First-principles data

- GaN, N-site P adjacent to Ga-site Li, charge +1, spin 1/2, about C1 symmetry, nucleus: Ga with 4 N at 1.93 to 1.99 Å, 3.01 Å from the atom with the most spin: DD-PBE0 on HSE06 geometries (remark: this charge is never the stable one; rough, as it's sensitive to the k-mesh; the isotropic part lacks core polarization) gallium-69 contact hyperfine constant 24.0 MHz, Ga-69 dipolar hyperfine constant A_dip (A∥ = A_iso + 2A_dip) 2.09 MHz
- GaP, Ga-site Sb, charge -1, spin 1/2, about C3v symmetry, nucleus: Ga with 4 P at 2.35 to 2.37 Å, 3.29 Å from the atom with the most spin, mean of 3 alike: PBEsol on HSE06 geometries (remark: the isotropic part lacks core polarization) gallium-69 contact hyperfine constant -12.3 MHz, Ga-69 dipolar hyperfine constant A_dip (A∥ = A_iso + 2A_dip) 2.10 MHz
- β-Ga₂O₃, Ga-site Zn adjacent to Ga-site In, charge 0, spin 1/2, on the Ga site with 4 O at a mean 1.84 Å and the Ga site with 6 O at a mean 2.00 Å, about Cs symmetry, nucleus: Ga with 4 O at 1.83 to 1.87 Å, 4.44 Å from the atom with the most spin, mean of 2 alike: PBEsol on HSE06 geometries (remark: the isotropic part lacks core polarization) gallium-69 contact hyperfine constant -6.87 MHz, Ga-69 dipolar hyperfine constant A_dip (A∥ = A_iso + 2A_dip) 0.59 MHz
- GaAs, As-site Si adjacent to Ga on the As site, charge 0, spin 1/2, about C1 symmetry, nucleus: Ga with 3 Ga at 2.39 to 2.52 Å, part of the defect and with the most spin: r2SCAN on HSE06 geometries (remark: sensitive to the k-mesh; rough, as it's sensitive to the k-mesh; the isotropic part lacks core polarization; in a test radical the isotropic part was over 25% off the all-electron value) gallium-69 contact hyperfine constant -132 MHz, Ga-69 dipolar hyperfine constant A_dip (A∥ = A_iso + 2A_dip) 75.0 MHz
- zinc-blende SiC, Si-site Ga, 3C polytype, charge 0, spin 1/2, about C3v symmetry, nucleus: Ga with 4 C at 1.98 to 2.11 Å, part of the defect, 2.11 Å from the atom with the most spin: DD-PBE0 on HSE06 geometries (remark: the isotropic part lacks core polarization) gallium-69 contact hyperfine constant -116 MHz, Ga-69 dipolar hyperfine constant A_dip (A∥ = A_iso + 2A_dip) 25.9 MHz
- alpha-Al2O3 [R-3c], Ga on Al's site next to Y on Al's site, charge +1, spin 1/2, about C1 symmetry, nucleus: Ga with 5 O at 1.84 to 2.10 Å, part of the defect, 2.44 Å from the atom with the most spin: DD-PBE0 on HSE06 geometries (remark: the isotropic part lacks core polarization) gallium-69 contact hyperfine constant -50.1 MHz, Ga-69 dipolar hyperfine constant A_dip (A∥ = A_iso + 2A_dip) 1.14 MHz
- AlN, Al vacancy adjacent to Al-site Ga, charge 0, spin 3/2, about Cs symmetry, nucleus: Ga with 4 N at 1.92 to 1.95 Å, part of the defect, 3.75 Å from the atom with the most spin: r2SCAN on HSE06 geometries (remark: the isotropic part lacks core polarization; in a test radical the isotropic part was over 25% off the all-electron value) gallium-69 contact hyperfine constant -27.9 MHz, Ga-69 dipolar hyperfine constant A_dip (A∥ = A_iso + 2A_dip) 1.03 MHz